## Bi2GeO5 [No. 36]
r²SCAN results
mass density: 8.09 g cm⁻³
energy relative to the most stable decomposition products: 9 meV atom⁻¹
cohesive energy Ec: 4.36 eV atom⁻¹

## chromium(III) selenide [No. 163], (11-20) surface
r²SCAN results
surface energy γ: 0.8 J m⁻²

## HgSi8S [No. 160]
G0W0 from r2SCAN results
onset of fast impact ionization (II) by conduction electrons in one-shot GW: 5.32 eV
one-shot GW band gap adopted for the impact-ionization rate calculation: 1.45 eV
onset energy of fast impact ionization for holes (G0W0): 4.9 eV
G0W0 quasiparticle lifetime of electrons 15 eV above the conduction band minimum: 0.49 fs

## lead molybdenum sulfide [No. 148]
r²SCAN results
mass density: 5.99 g cm⁻³
energy relative to the most stable decomposition products: -14 meV atom⁻¹
cohesive energy Ec: 4.81 eV atom⁻¹
density of states at the Fermi energy: 0.54 per eV per atom
expt.: density = 6.18 g/cm³ (Chevrel)

## TlTaO4 [No. 13]
r2SCANh results
calculated bandgap: 3.6 eV

## wolframite-type gallium tantalate, temperature: 300
r²SCAN results
lattice thermal conductivity κL in the c direction at 300 K from the phonon BTE with the r2SCAN functional: 11.73 W m-1 K-1

## antifluorite sodium oxide
r2SCANh results
calculated Eg^dir: 3.41 eV
mass density: 2.50 g cm⁻³
energy relative to the most stable decomposition products: -385 meV atom⁻¹
expt.: density = 2.395 g/cm³

## AlSiCN [No. 31], temperature: 900, bands: hse06, carriers: holes, doping: 19
strained cells' levels (r2SCAN, without spin-orbit coupling) results
hole deformation potential: 5.2 eV

## La2OS2 [P21/c]
DD-RSH-CAM with spin-orbit coupling results
calculated bandgap: 3.7 eV

## ZrPd [Cmcm]
r²SCAN results
mass density: 8.63 g cm⁻³
energy relative to the most stable decomposition products: -20 meV atom⁻¹
cohesive energy Ec: 5.58 eV atom⁻¹
density of states at the Fermi energy: 0.51 per eV per atom

## LiTbSe2 [No. 166]
r²SCAN results
shear modulus μ: 27 GPa
elastic modulus: 67 GPa

## LaAsP4 [No. 11]
r²SCAN results
κL along the highest-κ direction at 300 K (r2SCAN, BTE): 5.51 W m-1 K-1

## CaIn2N2 [R-3m]
r2SCAN's bands fitted to HSE06's (with spin-orbit coupling) results
HSE06+SOC band gap of the bands used: 1.30 eV

## chalcopyrite magnesium silicon arsenide [No. 122], temperature: 300
HSE06 results
lattice thermal conductivity along the most conductive direction at 300 K from the Boltzmann transport equation with HSE06: 19.98 W m-1 K-1
κL,avg (300 K, isotopically pure, BTE, HSE06): 20.20 W m-1 K-1
relative contribution of four-phonon processes to the scattering of heat-carrying modes at 300 K, from the Boltzmann transport equation with HSE06: 10.8 %
phonon mean free path at which the normalized cumulative κL reaches 0.5 (BTE with HSE06, T = 300 K): 228.5 nm
κ_lat (a axis, 300 K, HSE06 BTE): 19.98 W m-1 K-1
lattice thermal conductivity along the b axis at 300 K from the Boltzmann transport equation with HSE06: 19.98 W m-1 K-1

## Sc2MoO6 [P42/mnm]
Boltzmann equation in r2SCAN results
wave-like tunneling fraction of the lattice thermal conductivity at 300 K from the Boltzmann transport equation with r2SCAN: 11.44 %
r2SCAN Boltzmann-transport lattice thermal conductivity anisotropy (highest/lowest direction) at 300 K: 1.04
κ_lat along the lowest-conductivity axis (T = 300 K, r²SCAN): 7.00 W m-1 K-1
mean phonon Γ/ω at 300 K (r2SCAN BTE): 3.85 %
r2SCAN BTE lattice thermal conductivity at 300 K, averaged over x, y and z: 7.13 W m-1 K-1

## cobalt(II) telluride [No. 194], non-spin-polarized
r²SCAN results
ΔEf: 0.1 eV atom⁻¹
expt.: CoTe (NiAs type, P63/mmc): formation enthalpy = -37.6 kJ/mol (298 K)